Relaxed structures from a DFT study of Na on Ga's site at the threading edge (a-type) dislocation in GaN (P63mc)

They can include metastable forms and reference structures, such as a clean host or a free molecule. Learned potentials proposed many of the starting structures, and made any amorphous part.

The defect in the dipole's cell (Ga339N340Na), relaxed in r2SCAN:
680
Lattice="27.1054 0 -0.0001 1.511 27.6512 -0.0001 0 0 10.3674" pbc="T T T"
Ga 17.972 9.798 0.003
Ga 21.074 9.762 0.003
Ga 24.167 9.843 0.003
Ga 14.909 9.94 0.001
Ga 27.197 10.044 0.001
Ga 11.893 10.131 0
Ga 19.517 12.529 0.007
Ga 22.581 12.552 0.007
Ga 16.494 12.686 0.003
Ga 25.591 12.759 0.003
Ga 13.498 12.893 0.001
Ga 1.447 13.054 0
Ga 10.526 13.125 -0.001
Ga 21.038 15.238 0.01
Ga 18.049 15.409 0.006
Ga 24.022 15.455 0.006
Ga 15.071 15.655 0.003
Ga 26.988 15.759 0.004
Ga 12.077 15.863 0.001
Ga 2.898 15.973 0.001
Ga 9.046 16.016 0.001
Ga 5.97 16.057 0
Ga 19.639 18.082 0.004
Ga 22.422 18.103 0.004
Ga 16.708 18.401 0.01
Ga 25.351 18.463 0.011
Ga 13.692 18.605 0.002
Ga 1.279 18.683 0.002
Ga 10.62 18.749 0.001
Ga 4.381 18.797 0.001
Ga 7.507 18.817 0
Ga 18.752 21.14 0.007
Ga 23.306 21.168 0.007
N 5.212 7.801 1.95
N 17.976 9.812 1.947
N 21.078 9.774 1.947
N 24.171 9.856 1.946
N 14.906 9.956 1.948
N 11.877 10.149 1.945
N 27.211 10.057 1.944
N 3.035 10.38 1.923
N 8.943 10.423 1.923
N 5.988 10.654 1.899
N 19.525 12.551 1.942
N 22.574 12.573 1.941
N 16.506 12.705 1.944
N 25.579 12.777 1.942
N 13.51 12.917 1.946
N 1.434 13.07 1.938
N 10.534 13.139 1.938
N 4.437 13.297 1.929
N 7.526 13.318 1.929
N 21.037 15.27 1.93
N 18.054 15.427 1.939
N 24.014 15.473 1.938
N 15.087 15.683 1.947
N 26.969 15.783 1.944
N 12.09 15.882 1.943
N 2.883 15.992 1.94
N 9.058 16.034 1.94
N 5.969 16.071 1.939
N 19.597 18.09 1.921
N 22.46 18.112 1.921
N 25.353 18.492 1.95
N 13.689 18.621 1.945
N 1.28 18.696 1.944
N 4.381 18.802 1.944
N 7.51 18.822 1.945
N 10.624 18.758 1.945
N 15.499 21.3 1.946
N 26.573 21.342 1.946
N 2.678 21.484 1.95
N 19.521 1.529 1.958
N 16.182 1.593 1.965
N 22.868 1.58 1.965
N 26.259 1.731 1.961
N 12.81 1.751 1.962
N 2.565 1.915 1.964
N 9.417 1.931 1.964
N 5.995 2.093 1.97
N 17.879 4.277 1.958
N 21.166 4.263 1.957
N 24.479 4.339 1.959
N 14.58 4.376 1.959
N 0.736 4.5 1.961
N 11.238 4.541 1.962
N 4.17 4.713 1.969
N 7.816 4.732 1.97
N 19.524 7.007 1.953
N 22.735 7.029 1.953
N 16.321 7.074 1.954
N 25.959 7.147 1.954
N 13.118 7.218 1.955
N 2.095 7.366 1.951
N 9.89 7.418 1.952
N 6.781 7.812 1.95
N 16.703 18.433 1.95
N 18.644 21.134 1.954
N 23.412 21.158 1.954
N 12.316 21.448 1.95
N 9.114 21.538 1.951
N 5.899 21.552 1.951
N 17.504 23.874 1.975
N 24.567 23.89 1.975
N 14.123 24.065 1.961
N 27.97 24.084 1.96
N 4.205 24.226 1.957
N 10.802 24.214 1.958
N 7.507 24.271 1.957
N 19.344 26.461 1.971
N 22.721 26.461 1.971
N 15.929 26.64 1.961
N 26.153 26.64 1.96
N 2.451 26.819 1.96
N 12.546 26.82 1.96
N 5.834 26.972 1.962
N 9.177 26.972 1.963
N 21.03 23.613 2.261
Ga 17.849 0.666 2.584
Ga 21.194 0.664 2.584
Ga 14.469 0.828 2.589
Ga 24.588 0.825 2.589
Ga 0.892 1.005 2.59
Ga 11.081 1.008 2.59
Ga 4.31 1.175 2.587
Ga 7.679 1.177 2.587
Ga 16.214 3.435 2.59
Ga 19.52 3.37 2.588
Ga 22.834 3.42 2.59
Ga 12.878 3.589 2.59
Ga 26.189 3.566 2.59
Ga 2.486 3.754 2.594
Ga 9.497 3.772 2.594
Ga 5.996 3.97 2.594
Ga 17.907 6.115 2.591
Ga 21.135 6.098 2.591
Ga 14.683 6.215 2.591
Ga 24.377 6.173 2.591
Ga 0.532 6.332 2.59
Ga 11.447 6.379 2.589
Ga 3.82 6.533 2.59
Ga 8.174 6.556 2.591
Ga 19.518 8.838 2.595
Ga 16.399 8.909 2.595
Ga 22.651 8.86 2.596
Ga 25.76 8.977 2.596
Ga 13.322 9.057 2.595
Ga 1.702 9.187 2.596
Ga 10.29 9.248 2.595
Ga 4.612 9.555 2.588
Ga 7.378 9.572 2.587
Ga 17.975 11.636 2.597
Ga 21.057 11.594 2.598
Ga 24.135 11.68 2.597
Ga 14.943 11.795 2.595
Ga 27.154 11.895 2.593
Ga 11.944 11.997 2.592
Ga 3.009 12.198 2.592
Ga 8.973 12.242 2.591
Ga 5.988 12.409 2.59
Ga 19.506 14.355 2.6
Ga 22.58 14.377 2.6
Ga 16.494 14.532 2.595
Ga 25.586 14.602 2.594
Ga 13.521 14.763 2.593
Ga 1.44 14.898 2.593
Ga 10.528 14.97 2.591
Ga 4.447 15.1 2.593
Ga 7.507 15.121 2.592
Ga 21.036 17.039 2.599
Ga 18.044 17.232 2.597
Ga 24.025 17.277 2.598
Ga 15.125 17.529 2.595
Ga 26.942 17.618 2.596
Ga 12.114 17.72 2.591
Ga 2.862 17.815 2.592
Ga 5.953 17.893 2.591
Ga 9.052 17.858 2.591
Ga 19.821 19.852 2.585
Ga 22.236 19.874 2.585
Ga 16.972 20.269 2.591
Ga 25.092 20.322 2.591
Ga 13.857 20.458 2.585
Ga 28.224 20.524 2.586
Ga 4.308 20.632 2.587
Ga 10.691 20.591 2.587
Ga 7.504 20.653 2.588
Ga 19.206 22.958 2.612
Ga 22.86 22.977 2.612
Ga 15.76 23.136 2.582
Ga 26.32 23.174 2.582
Ga 2.568 23.318 2.586
Ga 12.427 23.285 2.586
Ga 5.867 23.388 2.587
Ga 9.142 23.376 2.587
Ga 21.031 25.52 2.598
Ga 17.602 25.721 2.577
Ga 24.47 25.733 2.577
Ga 14.202 25.903 2.586
Ga 27.889 25.919 2.586
Ga 4.171 26.068 2.587
Ga 7.506 26.116 2.587
Ga 10.834 26.058 2.587
N 17.911 6.127 4.544
N 21.129 6.113 4.544
N 14.707 6.22 4.543
N 24.352 6.185 4.543
N 0.451 6.327 4.539
N 11.531 6.369 4.54
N 3.563 6.494 4.519
N 8.437 6.514 4.52
N 19.516 8.84 4.54
N 16.402 8.905 4.539
N 22.645 8.861 4.539
N 13.34 9.044 4.537
N 25.744 8.97 4.536
N 1.663 9.17 4.531
N 10.332 9.227 4.532
N 4.54 9.542 4.5
N 7.453 9.559 4.5
N 17.967 11.628 4.536
N 21.057 11.591 4.536
N 24.142 11.671 4.535
N 14.938 11.783 4.536
N 27.158 11.883 4.534
N 11.942 11.98 4.535
N 3.004 12.195 4.523
N 8.979 12.237 4.523
N 5.989 12.374 4.511
N 19.499 14.343 4.53
N 22.589 14.365 4.53
N 16.494 14.525 4.534
N 25.589 14.597 4.533
N 13.517 14.746 4.537
N 1.444 14.889 4.532
N 10.523 14.959 4.532
N 4.453 15.084 4.527
N 7.5 15.105 4.527
N 21.038 17.008 4.513
N 18.086 17.243 4.526
N 23.987 17.288 4.526
N 15.148 17.515 4.54
N 26.92 17.609 4.538
N 12.12 17.707 4.538
N 2.855 17.806 4.536
N 9.049 17.848 4.536
N 5.949 17.885 4.535
N 20.239 19.856 4.532
N 21.82 19.869 4.532
N 17.129 20.245 4.547
N 24.939 20.3 4.547
N 13.902 20.448 4.546
N 28.18 20.519 4.545
N 4.295 20.633 4.543
N 10.701 20.588 4.544
N 7.502 20.654 4.543
N 26.322 23.171 4.55
N 2.566 23.33 4.549
N 12.427 23.292 4.55
N 5.865 23.4 4.548
N 9.141 23.385 4.548
N 17.591 25.75 4.548
N 24.481 25.767 4.547
N 17.84 0.71 4.553
N 21.202 0.711 4.553
N 14.463 0.857 4.553
N 24.593 0.859 4.552
N 0.893 1.034 4.554
N 11.079 1.033 4.554
N 4.315 1.208 4.558
N 7.673 1.208 4.558
N 19.519 3.398 4.55
N 22.834 3.449 4.551
N 16.212 3.461 4.551
N 12.884 3.608 4.551
N 26.183 3.59 4.55
N 2.474 3.77 4.558
N 9.509 3.785 4.558
N 5.996 4.031 4.57
N 19.161 22.938 4.6
N 22.907 22.96 4.6
N 15.758 23.128 4.55
N 21.032 25.617 4.599
N 14.198 25.923 4.551
N 27.893 25.945 4.551
N 4.175 26.093 4.552
N 7.505 26.135 4.551
N 10.828 26.079 4.553
Ga 4.886 7.716 5.084
Ga 7.111 7.733 5.085
Ga 19.52 1.549 5.183
Ga 16.187 1.615 5.18
Ga 22.861 1.605 5.18
Ga 12.817 1.772 5.18
Ga 26.251 1.757 5.18
Ga 2.558 1.938 5.18
Ga 9.425 1.95 5.18
Ga 5.996 2.124 5.177
Ga 17.881 4.287 5.18
Ga 21.162 4.274 5.18
Ga 14.59 4.385 5.178
Ga 24.468 4.352 5.179
Ga 0.713 4.51 5.176
Ga 11.261 4.547 5.175
Ga 4.123 4.736 5.182
Ga 7.865 4.755 5.182
Ga 19.522 7.005 5.182
Ga 22.72 7.028 5.181
Ga 16.333 7.07 5.181
Ga 25.913 7.144 5.179
Ga 13.165 7.21 5.178
Ga 1.948 7.353 5.178
Ga 10.042 7.403 5.178
Ga 17.972 9.798 5.186
Ga 21.074 9.762 5.187
Ga 24.167 9.843 5.187
Ga 14.909 9.941 5.185
Ga 27.197 10.044 5.185
Ga 11.894 10.131 5.183
Ga 3.014 10.376 5.178
Ga 8.969 10.418 5.178
Ga 5.99 10.577 5.166
Ga 19.517 12.53 5.191
Ga 22.581 12.553 5.191
Ga 16.494 12.687 5.187
Ga 25.59 12.76 5.186
Ga 13.499 12.895 5.184
Ga 1.446 13.057 5.183
Ga 10.526 13.126 5.183
Ga 4.453 13.268 5.182
Ga 7.514 13.289 5.181
Ga 21.038 15.238 5.194
Ga 18.049 15.412 5.19
Ga 24.022 15.457 5.19
Ga 15.075 15.662 5.187
Ga 26.984 15.766 5.187
Ga 12.079 15.865 5.185
Ga 2.897 15.975 5.185
Ga 9.046 16.017 5.184
Ga 5.969 16.058 5.184
Ga 19.641 18.081 5.191
Ga 22.42 18.101 5.192
Ga 16.723 18.419 5.191
Ga 25.336 18.481 5.192
Ga 13.697 18.609 5.186
Ga 1.274 18.687 5.187
Ga 10.623 18.75 5.185
Ga 4.378 18.798 5.184
Ga 7.507 18.818 5.184
Ga 18.816 21.143 5.19
Ga 23.244 21.168 5.191
Ga 15.562 21.301 5.18
Ga 26.513 21.348 5.18
Ga 2.659 21.494 5.181
Ga 9.116 21.545 5.181
Ga 12.334 21.453 5.18
Ga 5.893 21.561 5.181
Ga 21.032 23.73 5.187
Ga 17.501 23.915 5.182
Ga 24.571 23.935 5.183
Ga 14.13 24.086 5.179
Ga 27.961 24.11 5.179
Ga 4.203 24.248 5.18
Ga 10.802 24.232 5.18
Ga 7.506 24.288 5.18
Ga 19.34 26.505 5.188
Ga 22.725 26.508 5.188
Ga 15.938 26.667 5.181
Ga 26.143 26.672 5.181
Ga 2.447 26.848 5.18
Ga 12.55 26.843 5.18
Ga 5.836 26.997 5.179
Ga 9.174 26.996 5.179
N 19.521 1.525 7.148
N 16.181 1.595 7.144
N 22.869 1.581 7.144
N 26.261 1.733 7.144
N 12.808 1.753 7.144
N 2.566 1.916 7.147
N 9.417 1.931 7.147
N 17.88 4.277 7.142
N 21.166 4.263 7.141
N 24.479 4.34 7.142
N 14.58 4.377 7.142
N 0.736 4.501 7.144
N 11.237 4.542 7.145
N 19.524 7.007 7.137
N 22.735 7.029 7.137
N 16.321 7.074 7.137
N 25.959 7.147 7.137
N 13.118 7.218 7.138
N 2.095 7.366 7.134
N 9.89 7.419 7.135
N 5.212 7.801 7.133
N 6.781 7.812 7.134
N 17.977 9.812 7.131
N 21.078 9.774 7.131
N 24.171 9.856 7.13
N 14.907 9.956 7.131
N 11.877 10.149 7.128
N 27.211 10.058 7.127
N 3.035 10.38 7.107
N 8.943 10.423 7.107
N 5.988 10.654 7.083
N 19.525 12.552 7.125
N 22.573 12.574 7.125
N 16.506 12.705 7.128
N 25.578 12.778 7.126
N 13.51 12.917 7.129
N 1.434 13.069 7.121
N 10.534 13.139 7.121
N 4.437 13.297 7.113
N 7.526 13.318 7.112
N 21.037 15.272 7.114
N 18.054 15.428 7.123
N 24.013 15.474 7.122
N 15.087 15.683 7.13
N 26.969 15.782 7.127
N 12.09 15.881 7.127
N 2.884 15.992 7.123
N 9.058 16.034 7.123
N 5.969 16.071 7.123
N 19.597 18.095 7.108
N 22.46 18.117 7.108
N 16.702 18.432 7.129
N 25.354 18.492 7.128
N 13.688 18.621 7.129
N 1.281 18.695 7.127
N 4.382 18.802 7.128
N 7.51 18.822 7.128
N 10.624 18.758 7.128
N 18.637 21.115 7.112
N 23.418 21.139 7.113
N 15.497 21.3 7.132
N 26.574 21.342 7.132
N 12.315 21.448 7.133
N 2.679 21.484 7.133
N 9.113 21.538 7.134
N 5.899 21.552 7.134
N 17.47 23.891 7.132
N 24.601 23.907 7.132
N 14.117 24.066 7.138
N 27.975 24.085 7.138
N 4.206 24.227 7.14
N 10.8 24.214 7.14
N 7.507 24.271 7.14
N 19.318 26.468 7.143
N 22.747 26.469 7.143
N 15.922 26.643 7.145
N 26.16 26.643 7.144
N 2.454 26.82 7.143
N 12.544 26.82 7.143
N 5.834 26.972 7.146
N 9.177 26.973 7.146
N 5.995 2.093 7.154
N 4.17 4.713 7.153
N 7.816 4.732 7.154
N 21.031 23.635 7.189
Ga 17.842 0.668 7.786
Ga 21.2 0.667 7.786
Ga 14.466 0.831 7.773
Ga 24.591 0.828 7.773
Ga 0.893 1.006 7.774
Ga 11.08 1.009 7.773
Ga 4.31 1.176 7.771
Ga 7.679 1.177 7.771
Ga 16.212 3.436 7.774
Ga 19.52 3.37 7.775
Ga 22.835 3.421 7.775
Ga 12.877 3.591 7.774
Ga 26.19 3.567 7.774
Ga 2.486 3.754 7.777
Ga 9.496 3.773 7.777
Ga 5.996 3.97 7.778
Ga 17.907 6.115 7.776
Ga 21.135 6.098 7.776
Ga 14.682 6.215 7.774
Ga 24.377 6.174 7.775
Ga 0.532 6.333 7.773
Ga 11.447 6.38 7.773
Ga 3.82 6.534 7.774
Ga 8.174 6.556 7.775
Ga 19.518 8.838 7.779
Ga 16.399 8.909 7.779
Ga 22.651 8.86 7.779
Ga 25.76 8.977 7.78
Ga 13.322 9.057 7.778
Ga 1.702 9.187 7.779
Ga 10.29 9.248 7.779
Ga 4.612 9.555 7.772
Ga 7.378 9.572 7.771
Ga 17.975 11.636 7.781
Ga 21.057 11.594 7.781
Ga 24.135 11.68 7.781
Ga 14.943 11.795 7.778
Ga 27.154 11.895 7.777
Ga 11.944 11.997 7.776
Ga 3.009 12.198 7.775
Ga 8.973 12.242 7.774
Ga 5.988 12.409 7.774
Ga 19.506 14.356 7.784
Ga 22.58 14.377 7.783
Ga 16.495 14.532 7.779
Ga 25.586 14.603 7.778
Ga 13.521 14.762 7.776
Ga 1.44 14.897 7.776
Ga 10.528 14.97 7.775
Ga 4.447 15.1 7.777
Ga 7.507 15.121 7.776
Ga 21.036 17.041 7.783
Ga 18.044 17.234 7.781
Ga 24.025 17.279 7.781
Ga 15.124 17.527 7.777
Ga 26.942 17.616 7.778
Ga 12.113 17.719 7.775
Ga 2.863 17.815 7.776
Ga 5.953 17.892 7.775
Ga 9.052 17.858 7.775
Ga 19.819 19.856 7.785
Ga 22.237 19.878 7.785
Ga 16.966 20.263 7.78
Ga 25.097 20.315 7.781
Ga 1.121 20.523 7.771
Ga 13.854 20.457 7.77
Ga 4.309 20.631 7.771
Ga 10.69 20.591 7.771
Ga 7.504 20.653 7.771
Ga 19.102 22.939 7.799
Ga 22.962 22.96 7.799
Ga 15.742 23.138 7.775
Ga 26.337 23.175 7.775
Ga 2.572 23.319 7.769
Ga 12.423 23.286 7.769
Ga 5.868 23.388 7.77
Ga 9.141 23.376 7.77
Ga 21.032 25.577 7.806
Ga 17.588 25.726 7.779
Ga 24.483 25.739 7.779
Ga 14.197 25.904 7.772
Ga 27.894 25.92 7.772
Ga 4.172 26.068 7.771
Ga 7.506 26.116 7.77
Ga 10.832 26.058 7.771
N 17.814 0.741 9.745
N 21.229 0.742 9.745
N 14.456 0.863 9.736
N 24.601 0.865 9.736
N 0.896 1.037 9.737
N 11.076 1.036 9.737
N 4.316 1.209 9.742
N 7.673 1.209 9.742
N 19.519 3.403 9.735
N 16.205 3.472 9.734
N 22.841 3.46 9.734
N 12.881 3.61 9.735
N 26.185 3.592 9.734
N 2.475 3.772 9.741
N 9.508 3.786 9.742
N 17.91 6.128 9.728
N 21.129 6.115 9.728
N 14.705 6.224 9.727
N 24.354 6.189 9.727
N 0.452 6.328 9.723
N 11.531 6.37 9.723
N 3.564 6.495 9.703
N 8.436 6.515 9.704
N 19.516 8.841 9.723
N 16.401 8.905 9.722
N 22.645 8.862 9.722
N 13.339 9.046 9.72
N 25.745 8.972 9.719
N 1.664 9.17 9.714
N 10.332 9.226 9.715
N 4.54 9.542 9.683
N 7.453 9.559 9.684
N 17.967 11.627 9.72
N 21.057 11.59 9.72
N 24.142 11.671 9.718
N 14.937 11.782 9.72
N 27.159 11.883 9.717
N 11.941 11.978 9.719
N 3.006 12.193 9.706
N 8.978 12.237 9.706
N 5.99 12.373 9.694
N 19.5 14.342 9.714
N 22.588 14.364 9.713
N 16.493 14.523 9.718
N 25.59 14.595 9.716
N 13.513 14.741 9.72
N 1.448 14.884 9.715
N 10.522 14.958 9.716
N 4.454 15.082 9.711
N 7.5 15.104 9.711
N 21.038 17.008 9.697
N 18.083 17.238 9.71
N 23.99 17.284 9.71
N 15.137 17.501 9.722
N 26.932 17.595 9.72
N 12.115 17.705 9.722
N 2.86 17.802 9.719
N 9.048 17.847 9.719
N 5.95 17.884 9.719
N 20.231 19.861 9.727
N 21.825 19.875 9.727
N 17.087 20.205 9.735
N 24.98 20.26 9.735
N 13.887 20.442 9.729
N 28.195 20.512 9.728
N 4.3 20.631 9.726
N 10.696 20.586 9.727
N 7.502 20.653 9.726
N 18.897 22.852 9.681
N 23.168 22.88 9.681
N 15.698 23.131 9.739
N 26.381 23.173 9.738
N 2.583 23.33 9.732
N 12.409 23.292 9.732
N 5.869 23.4 9.731
N 9.137 23.385 9.731
N 17.581 25.751 9.744
N 21.033 25.818 9.685
N 24.492 25.77 9.743
N 14.189 25.927 9.736
N 27.901 25.948 9.736
N 4.178 26.095 9.736
N 7.505 26.136 9.735
N 10.825 26.081 9.737
N 5.996 4.032 9.754
Ga 4.886 7.716 10.268
Ga 7.111 7.733 10.269
Ga 5.991 10.576 10.35
Na 21.028 23.58 10.281
Ga 19.521 1.544 10.354
Ga 16.178 1.625 10.365
Ga 22.87 1.615 10.365
Ga 12.814 1.773 10.363
Ga 26.254 1.758 10.364
Ga 2.559 1.939 10.364
Ga 9.423 1.951 10.363
Ga 5.995 2.125 10.361
Ga 17.88 4.287 10.362
Ga 21.163 4.274 10.362
Ga 14.586 4.39 10.362
Ga 24.472 4.358 10.362
Ga 0.715 4.511 10.359
Ga 11.259 4.548 10.359
Ga 4.124 4.737 10.365
Ga 7.865 4.755 10.366
Ga 19.522 7.005 10.365
Ga 22.721 7.029 10.365
Ga 16.332 7.07 10.364
Ga 25.914 7.146 10.363
Ga 13.164 7.212 10.361
Ga 1.949 7.353 10.362
Ga 10.041 7.403 10.362
Ga 3.015 10.375 10.362
Ga 8.968 10.418 10.361
Ga 4.453 13.267 10.365
Ga 7.514 13.288 10.365
Ga 15.545 21.298 10.357
Ga 26.529 21.345 10.358
Ga 2.666 21.494 10.364
Ga 9.114 21.545 10.365
Ga 12.327 21.453 10.364
Ga 5.895 21.561 10.365
Ga 17.463 23.897 10.361
Ga 24.609 23.919 10.361
Ga 14.107 24.088 10.365
Ga 27.984 24.112 10.365
Ga 4.21 24.249 10.364
Ga 10.795 24.233 10.364
Ga 7.506 24.289 10.364
Ga 19.373 26.505 10.353
Ga 22.693 26.507 10.353
Ga 15.937 26.669 10.362
Ga 26.144 26.674 10.363
Ga 12.547 26.846 10.364
Ga 2.449 26.85 10.364
Ga 5.837 26.999 10.363
Ga 9.173 26.997 10.363
